Calculated properties

At the DD-PBE0 on HSE06 geometries level, Mg on Si's site next to O on C's site in 4H-SiC in P63mc (4H polytype, charge -1, spin 1/2, on the hexagonal site of C and the quasi-cubic site of Si, about Cs symmetry) shows a N↑ − N↓ summed over all C atoms of 0.27 electrons, a N↑ − N↓ summed over all Mg atoms of 0.00 electrons, a N↑ − N↓ summed over all O atoms of 0.03 electrons and a N↑ − N↓ summed over all Si atoms of 0.69 electrons.
At the HSE level, O-site C next to Ga-site Si in monoclinic gallium(III) oxide (charge 0, spin 1/2, on the Ga site with 4 O at a mean 1.84 Å and the O site with 3 Ga at a mean 1.87 Å, about C1 symmetry) shows a N↑ − N↓ summed over all C atoms of 0.80 electrons, a N↑ − N↓ summed over all Ga atoms of 0.01 electrons, a N↑ − N↓ summed over all O atoms of 0.16 electrons and a N↑ − N↓ summed over all Si atoms of 0.03 electrons.